DFT results

ScGa3Al2N6 in R3, neutral Al vacancy (site 1 of 2), 48-atom cell, from the pure elements | SCAN+rVV10 (remark: doubtful: it includes the strain energy of another functional's geometry) | formation energy 9.4 eV
BaMnAs2O8 in C2/m, (100) surface, 12.1 Å film | HISS (remark: not the ground state) | electron affinity 5.3 eV
2H-TaS2, I(S), 1/16 substitution | r²SCAN+D3(BJ) (remark: doubtful: the cells may differ in a second way, such as a distortion that only some of them made, so their differences needn't come from the stated change) | density of states within about 0.4 eV of the Fermi level 0.464 states/eV per atom
RbCl2 in I4/mmm | DFT (r2SCAN) | volume 35 Å³/atom
PbTi3O7 in #11, Sc(Ti) (site 3 of 3), 1/12 substitution | SevenNet-l3i5+D3(BJ) (machine-learned potential) | substitution energy 0.0 eV
Sc2VAlO6 in #146, Mn(V), 1/4 substitution | DFT (r2SCAN) | lattice constant a 5.134 Å | lattice constant c 13.63 Å | mean distance from the doped site to its 6 nearest neighbours 2.119 Å | change in volume per atom 0.560 %
Ti12Sn3Pb in #44 | PET-MAD-S 1.6 (machine-learned potential) | volume 18 Å³/atom
CaOBr in C2/m | HSE06+D3 | lattice constant a 6.342 Å | lattice constant b 4.438 Å | lattice constant c 9.463 Å | density 3.417 g/cm³ | mean distance to the nearest neighbour 2.245 Å | β of the conventional cell 97.04 °